Q: What does r2SCAN+rVV10 give for the band of the O-H stretch of OH bonded to two In (one mode per cell) at the reacting site before the step O-H* + HfCl4 → O-HfCl3* + HCl on hydroxyl-terminated bixbyite In2O3(111) with 3.4 bridging OH groups per square nanometer (A_cell = 1.8 nm²) (remark: not checked against measurements)?
A: The out-of-plane IR intensity per cell is 12 km/mol.

Task: estimate the DFT-PBEsol result for substitutional Cr on the W site at the 1/2⟨111⟩ screw dislocation in W (Im-3m) (dislocation with b = 1/2⟨111⟩ lying along ⟨111⟩, defect–image distance 8.2 Å along the line).
Answer: nearest-neighbor distance of Cr in the bulk 2.7 Å and q_Löwdin(Cr), bulk 0.35 e

Q: What does r2SCAN+rVV10//rev-vdW-DF2 give for the reaction Al(Me-amd)Cl2* → AlCl2* + Me-amd* on Al/Ni-terminated NiAl(110) (Me-amd: N,N'-dimethylacetamidinate) (remark: the same calculation in rev-vdW-DF2 missed its lab check; the top lies below the separated reactants or products)?
A: The transition-state energy relative to the adsorbed reactant is 0.28 eV and the saddle-point energy with respect to the gaseous reactant is -1.37 eV.

Task: estimate the r2SCAN on HSE06 geometries result for Fe replacing Ti (Fe_Ti) in anatase O2Ti (charge +1, spin 3/2, about D2d symmetry, nucleus: Ti with 6 O at 1.91 to 2.01 Å, 3.8 Å from the atom with the most spin, mean of 4 alike) (remark: not checked against measurements; a lower, rearranged state exists).
Answer: ⁴⁷Ti quadrupolar coupling constant 16.2 MHz

Task: estimate the r2SCAN + T-matrix and Boltzmann transport result for K replacing Mg (K_Mg) in rock-salt MgO (charge state -1, free-carrier scattering neglected, defect concentration 1 × 10²⁰ cm⁻³) (remark: this method missed its lab check on dopants that give free carriers; the defect's scattering is probably a little low).
Answer: mode-averaged phonon-defect scattering rate at 2 THz with only the interatomic force constants (IFCs) perturbed 0.27 ns⁻¹, mode-averaged phonon-defect scattering rate at 3 THz with only the interatomic force constants (IFCs) perturbed 1.4 ns⁻¹, mode-averaged phonon-defect scattering rate at 4 THz with only the interatomic force constants (IFCs) perturbed 4.5 ns⁻¹, mode-averaged phonon-defect scattering rate at 6 THz with only the interatomic force constants (IFCs) perturbed 31 ns⁻¹, mode-averaged phonon-defect scattering rate at 8 THz with only the interatomic force constants (IFCs) perturbed 120 ns⁻¹ and mode-averaged phonon-defect scattering rate at 12 THz with only the interatomic force constants (IFCs) perturbed 170 ns⁻¹

Task: estimate the LAK + Boltzmann transport with a constant mean free path result for ScHCl (R-3m) (r2SCAN structure) (remark: not checked against measurements; without dispersion, so weakly bound layers or chains may lie too far apart).
Answer: transverse orbital magnetoresistance ratio averaged over three axes for field times mean free path of 100 T nm 1.1 %, transverse orbital magnetoresistance ratio averaged over three axes for field times mean free path of 1000 T nm 62 %, relative resistivity change from orbital motion in a longitudinal magnetic field, averaged over three axes at Bℓ = 100 T nm 0.22 % and relative resistivity change from orbital motion in a longitudinal magnetic field, averaged over three axes at Bℓ = 1000 T nm 1.4 %

Q: What does ωB97M-V//r2SCAN+rVV10 give for the reaction O-H* + Hf(NO3)4 → O-Hf(NO3)3* + HNO3 on amorphous SiO2 with 4.1 OH per nm² (1.45 nm² cell) (remark: r2SCAN+rVV10 missed its lab check on barriers; one patch of a glass that a learned potential made; the slab has a lower form)?
A: The activation barrier relative to the adsorbed state is 1.05 eV and the apparent activation energy relative to the separated reactants is -0.55 eV.

Task: estimate the hybrid DFT (HSE06) result for interstitial H in amorphous In-Ga-Zn-O with an In:Ga:Zn atomic ratio of 1:3:6 (site-averaged, E_F at the CBM, relative to ½H2) (remark: a learned potential made the glass; not checked against measurements).
Answer: formation energy of the defect in the +1 charge state -0.46 eV and energy of formation at charge -1, taking only the hydride form for charge -1 0.73 eV

Q: What does transition-state theory on r2SCAN+rVV10 give for tricarbonyl(trimethylenemethane)ruthenium adsorbed on a full inhibitor layer of CF3COOH (bound by CF3COOH → C2O2F3* + ½ H2; 6.1 per nm²), less one molecule per cell, on clean (111) surface of copper (slab cell with a surface area of 1.48 nm²) (remark: not checked against measurements; with estimated vibrations)?
A: The E_a(molecular desorption, 250 °C) in the Arrhenius rate law is 0.55 eV, the base-10 logarithm of the Arrhenius A factor for non-dissociative desorption in s⁻¹ at 250 °C is 17.6, the log10[k_des,mol (s⁻¹)] at 150 °C is 10.9, the log10[k_des,mol (s⁻¹)] at 250 °C is 12.2 and the log10[k_des,mol (s⁻¹)] at 350 °C is 13.1.

Task: estimate the ωB97X-D3(BJ) result for gaseous RhOF⁻ (quartet, anion of: fluorooxorhodium).
Answer: ZPE 0.102 eV

Task: estimate the transition-state theory on r2SCAN+rVV10 result for bis(ethylcyclopentadienyl)ruthenium adsorbed on a full inhibitor layer of trimethoxy(propyl)silane (bound by Si(nPr)(OMe)3 + H* → SiC5H13O2* + CH4O; 2.5 per nm²) on amorphous HfO2 with 6.7 OH per nm² (1.19 nm² cell, gas at 10 Pa) (remark: not checked against measurements; one patch of a glass that a learned potential made; with estimated vibrations).
Answer: log10 of the equilibrium site occupancy (fraction of sites) by the intact molecule at 250 °C, neglecting reactions -8.0

Task: estimate the transition-state theory on rev-vdW-DF2//r2SCAN+rVV10 result for bis(ethylcyclopentadienyl)ruthenium adsorbed on a full inhibitor layer of bis(dimethylamino)dimethylsilane (bound by SiMe2(NMe2)2 → SiC6H17N2* + ½ H2; 1.9 per nm²), less one molecule per cell, on clean (0001) surface of ruthenium (1.57 nm² periodic slab, gas held at 10 Pa) (remark: not checked against measurements; with estimated vibrations).
Answer: log10 of the equilibrium site occupancy (fraction of sites) by the intact molecule at 250 °C, neglecting reactions -5.5

Q: What does a mean-field microkinetic model on rev-vdW-DF2 (worse than guessing on published processes) give for thermal ALD of Al3Sc on Al/Sc-terminated Al3Sc(111) from Sc(N(CH3)2)3, then AlH(CH3)2 (doses: 10 Pa for 2 s then 100 Pa for 10 s, with 5 s purges) (remark: this model missed its lab check; growth from the precursor alone may be false; the model has no sink for the precursor's carbon, so any that stays limits growth; saturation is unsure, as dense layers rebuild the surface; no growth of Al3Sc, with solid AlN favoured; that may be false, as this functional puts deposition too far uphill; the co-reactant alone keeps depositing its own metal; not yet steady)?
A: The net GPC (Al, 100 °C) is 0.62 atoms/nm² and the net GPC (Sc, 100 °C) is 0.00 atoms/nm².

Q: What does LAK on r2SCAN geometries give for an In atom (bonded to 6 O; 2.76 Å from the defect) at interstitial H (charge -1; as H on metal; nearest metals Zn at 1.6 Å, In at 1.9 Å, Zn at 2.4 Å, Zn at 2.7 Å and In at 2.8 Å) in amorphous oxide of In and Zn in the atomic ratio 1:1 (remark: such values missed their lab check, which had only other elements; a learned potential made the glass; usually not the lowest form at this charge)?
A: The C_Q (e²qQ/h) of ¹¹⁵In is -205 MHz.

Task: estimate the HSE06 + Boltzmann transport with a constant mean free path result for InNNi3 (Pm-3m) (r²SCAN geometry) (remark: the same calculation in r2SCAN missed its lab check).
Answer: weak-field ordinary Hall coefficient at 295 K 6.67 ×10⁻¹⁰ m³/C

Q: What does DFT (LDA) give for polar o-ZrO2 with 6.25% of the cations replaced by Ce (Zr30Ce2O64 SQS (one configuration), (001) film strained biaxially by -1%, collective polarization reversal, anions crossing the cation planes, Pbcm-mediated) (remark: the same calculation in r2SCAN+rVV10 missed its lab check; real films switch at far lower fields)?
A: The E_c,int from the path's maximum slope, forward direction is 16.3 MV/cm and the backward-switching intrinsic E_c, from the steepest gradient of the energy–polarization path is 17.1 MV/cm.

Q: What does DD-r2SCAN give for an O–H defect pair (O_i–H_i) in beta-N4Si3 (P63/m) (spin-polarized, total moment 1 μB at charge state 0 and 0 μB at charge state -1, not the lowest-energy structure but a metastable one at charge state 0) (remark: one charge is never the lowest (negative U); from an extrapolated curve; such values missed their lab check)?
A: The Franck–Condon relaxation energy in charge state 0 after a vertical transition from charge state -1 is 1.50 eV and the Huang–Rhys factor in charge state 0, starting from the geometry of charge state -1 is 31.

Task: estimate the rev-vdW-DF2 result for N2H4 adsorbed on Rh(111) precovered with 4.0 Cl per nm² (1.01 nm² cell) (remark: this method missed its lab check on clean surfaces).
Answer: chemisorption or physisorption energy (negative if bound) -1.63 eV and adsorption energy difference from the bare surface (positive if weaker) -0.07 eV

Q: What does r2SCAN-D4//ωB97X-D3(BJ) give for the gas-phase dissociative ionization e⁻ + HfF3(NH2) → HfF3⁺ + NH2 + 2 e⁻ (remark: not checked against measurements)?
A: The thermodynamic threshold energy at 0 K is 12.51 eV.

Q: What does HSE06 ΔSCF on r2SCAN+rVV10 geometries give for a surface Al atom (bonded to 5 O; 1.4 Å below the adsorbate-free surface's top heavy atom) beside intact adsorbed SnF4 on (0001)-oriented α-Al2O3 with its surface hydroxylated to 15.3 bridging OH per nm² (adsorption density 0.73 nm⁻²) (remark: its lab check passed, but had no case like this; its calibration, in a metal, may not carry over; at best metastable, as a reacted form is lower; a bond of the surface opens)?
A: The BE(Al 2p3/2) relative to E_vac of the surface prior to adsorption (single-line experimental calibration) is 77.89 eV.

Q: What does RPBE//rev-vdW-DF2 give for the elementary step SiCl2I* → SiClI* + Cl* on the Si-terminated (011) surface of MnP-type RhSi (axes b < a < c) (remark: the saddle has no imaginary mode on a rigid slab)?
A: The transition-state energy relative to the adsorbed reactant is 0.07 eV.

Task: estimate the r2SCAN with half a core hole result for an O atom (neighbours Ga at 1.91 Å (which has 5 O), Zn at 1.99 Å (4 O), In at 2.01 Å (5 O)) in amorphous form of InGaZnO4 (quenched sample no. 2, free of defects, convolved with a 1 eV broadening function, energies calibrated on the observed peak of ZnO) (remark: such values missed their lab check; a learned potential made the glass).
Answer: onset energy of the oxygen K-edge NEXAFS spectrum at the 0.25 Mb level 531.31 eV, O K-edge XAS centroid (528–548 eV) 538.59 eV, O K-edge NEXAFS peak position (1st of 2) 536.0 eV and energy position of oxygen K-edge XANES peak 2 of 2 542.8 eV

Q: What does r2SCAN ΔSCF give for an In atom (with a share of the trapped electrons; neighbours O at 2.15, 2.16, 2.16, 2.33 and 2.37 Å; nearest metal Zn at 2.76 Å; 2.1 Å from the defect) at an O vacancy (charge 0; the missing O was bonded to 2 In and 2 Zn; nearest metals Zn at 1.7 Å, In at 1.8 Å, In at 2.1 Å, Zn at 2.9 Å and Zn at 3.5 Å) in amorphous oxide of In and Zn in the atomic ratio 1:2 (remark: not checked against measurements; a learned potential made the glass; it may ionize in a larger cell)?
A: The In 3d core-level binding energy shift relative to the In average in the defect-free film is -0.22 eV.

Task: estimate the transition-state theory on r2SCAN+rVV10 result for the reaction Si-O + NH3 → Si-NH2 + H-O of one molecule with one Si-O bond in amorphous MgSiO3 (at one 1.56 Å bond picked for a low transition state and for a low product, with the attacked Si bonded to 4 O, and the leaving O to 1 Si and 1 Mg at an angle of 135° to the bond) (remark: not checked against measurements; a learned potential made the glass; other bonds change too; the search is unsure in glasses with a metal; includes the molecule's move from another atom, where it may react more easily; the attacked bond doesn't fully break; a higher saddle may lie on the way; no tunnelling or back reaction).
Answer: log₁₀ k (k in s⁻¹, from the reactant complex, 400 °C) 1.8 and log₁₀ k (k in s⁻¹, from the reactant complex, 900 °C) 6.4